Cu3AuSn6 [R-3m], -1% uniaxial strain along [0001] / HSE06 / density of states within about 0.2 eV of the Fermi energy 0.355 states/eV per atom / elastic strain energy 0.434 meV per atom / uniaxial stress σ (positive in tension) -0.768 GPa
Ni2MgB2 [No. 139] / HSE06 / density of states within about 0.2 eV of the Fermi energy 0.419 states/eV per atom / GH 81.51 GPa / VRH-averaged elastic modulus E 214.4 GPa / stiffness matrix element C11 254.7 GPa / stiffness matrix element C12 162.5 GPa / stiffness matrix element C13 150.7 GPa